Q: What does r2SCAN+rVV10 give for CO on clean In₀.₅Ga₀.₅As(110) (adsorbed as the whole molecule, 0.69 per square nanometre) (remark: the alloy is an ordered stand-in)?
A: The net Bader charge on the adsorbate is -0.05 e and the vacuum level shift on adsorption is -0.15 eV.

Q: What does r2SCAN+rVV10 give for clean NiSi(010) with adsorbed CO₂, face indexed in Pnma with b the shortest axis (adsorbed as the whole molecule, 0.89 per square nanometre) (remark: the thin slab distorts; the surface is metastable, as it has a lower form)?
A: The net Bader charge on the adsorbate is -1.53 e and the work function change on adsorption is 0.63 eV.